| Formula | Symmetry | System | Functional | out-of-plane strain ε⊥ for the (0001) orientation [%] |
|---|---|---|---|---|
| VMo3N4 | P-3m1 | -1% biaxial strain parallel to (0001) | r2SCAN | 0.532 |
| Sc3In2N5 | R-3m | +0.8% biaxial strain parallel to (0001) | PBEsol | -0.415 |
| Hg2SSe | P3m1 | +2.4% biaxial strain parallel to (0001) | PBE | -1.864 |
| SnReSe4 | P-6m2 | +1.6% biaxial strain in the (0001) plane | rev-vdW-DF2 | -1.421 |
| CdS | P3m1 | +1.5% biaxial strain in the (0001) plane | r2SCAN | -1.384 |
| BaSr2Cl6 | P-6 | -4.5% biaxial strain parallel to (0001) | r2SCAN | 4.600 |
| ScZnAlO4 | R3m | -2.4% biaxial strain parallel to (0001) | PBEsol | 2.041 |
| MgCd | P3m1 | +4.5% biaxial strain in the (0001) plane | PBE | -3.602 |
| ZrSiO4 | P63mc | +2% biaxial strain parallel to (0001) | PBEsol | -2.557 |
| CsBa2AsBr2 | P-6m2 | +0.75% biaxial strain parallel to (0001) | PBE | -0.379 |
| TaNb5N6 | P-6m2 | +2.4% biaxial strain in the (0001) plane | PBE | -1.210 |
| Hf2Ti2AlN3 | P-3m1 | +1.5% biaxial strain in the (0001) plane | PBEsol | -0.980 |
| Sn2S3Se | P3m1 | -3.6% biaxial strain parallel to (0001) | PBE+D3(BJ) | 2.602 |
| NaAgClBr | R3m | -0.75% biaxial strain parallel to (0001) | PBEsol | 0.973 |
| In2Ga3N5 | R3m | -1.2% biaxial strain in the (0001) plane | PBEsol | 0.631 |
| 15R-ZnS | - | -1% biaxial strain parallel to (0001) | PBE | 0.593 |
| Sc2InGaO6 | R3 | +0.5% biaxial strain parallel to (0001) | PBE | -0.444 |
| Cd2ZnS2Se | P3m1 | +0.75% biaxial strain in the (0001) plane | PBEsol | -0.585 |
| RhPt | R-3m | +0.8% biaxial strain parallel to (0001) | PBEsol | -0.643 |
| Hg2STe | P3m1 | +1% biaxial strain parallel to (0001) | r2SCAN | -0.840 |
| W3MoSe8 | P-6m2 | -3% biaxial strain parallel to (0001) | PBE+D3(BJ) | 1.226 |
| AuAg3In | R3m | +1.5% biaxial strain parallel to (0001) | r2SCAN | -1.634 |
| 4H-SiC | P63mc | -1.5% biaxial strain parallel to (0001) | PBE | 0.293 |
| K2ClBr | R-3m | +1% biaxial strain in the (0001) plane | r2SCAN | -1.087 |